DFT results

O-vacancy defect near the interface of an amorphous Al2O3 film on amorphous SiO2 (0.9 Å into the amorphous SiO2 from interface 1, total charge 0, reaction: Si-Si + H2O → Si-OH + H-Si) was studied in RPBE + transition-state theory with a kT/h prefactor (remark: one path at one site in one model; an end point may not be fully relaxed; more than one step, with one saddle converged; not checked against measurements), where its log10(k_forward [s⁻¹]), ZPE included, at 125 °C equals -10.3 and its log10(k_forward [s⁻¹]), ZPE included, at 400 °C equals -0.6.
the O_3≡Ge• center near the Ge(001)/nitrided GeO2 interface (5.1 Å into the amorphous GeO2 from interface 1, total charge 0, reaction: Ge• + HF → Ge-F + H) was studied in r2SCAN+rVV10 + transition-state theory with a kT/h prefactor (remark: one path at one site in one model; the released atom ends up bonded, not free; not checked against measurements), where its log10(k_forward [s⁻¹]), ZPE included, at 125 °C equals -5.1, its log10(k_forward [s⁻¹]), ZPE included, at 400 °C equals 2.5, its log10(k_rev/s⁻¹) with zero-point energy correction at 125 °C equals -7.3 and its log10(k_rev/s⁻¹) with zero-point energy correction at 400 °C equals 1.2.
Within HSE06 + transition-state theory with a kT/h prefactor, a regular Si-O bond near the interface of SiO2 on Si0.75Ge0.25(001) strained to Si (0.6 Å into the Si0.75Ge0.25 from interface 1, total charge 0, reaction: Si-O + HF → Si-F + H-O) (remark: one path at one site in one model; not checked against measurements) is found to have a log10(k_forward [s⁻¹]), ZPE included, at 125 °C of 0.5, a log10(k_forward [s⁻¹]), ZPE included, at 400 °C of 5.8, a log10(k_rev/s⁻¹) with zero-point energy correction at 125 °C of 8.4 and a log10(k_rev/s⁻¹) with zero-point energy correction at 400 °C of 10.5.
an As dangling bond (backed by one As, one Ga and one In) near the interface of Al2O3 on As-terminated In0.5Ga0.5As(001) (1.3 Å into the In0.5Ga0.5As from interface 1, the upper As-terminated (001) face of In0.5Ga0.5As against Al2O3, total charge 0, reaction: among the atoms of As-H + HCl, a step that breaks As-H and As-H and forms H-H) was studied in RPBE + transition-state theory with a kT/h prefactor (remark: one path at one site in one model; a more direct path may be much lower; not checked against measurements), where its log10(k_forward [s⁻¹]), ZPE included, at 125 °C equals -7.5, its log10(k_forward [s⁻¹]), ZPE included, at 400 °C equals 1.1, its log10(k_rev/s⁻¹) with zero-point energy correction at 125 °C equals -0.8 and its log10(k_rev/s⁻¹) with zero-point energy correction at 400 °C equals 5.0.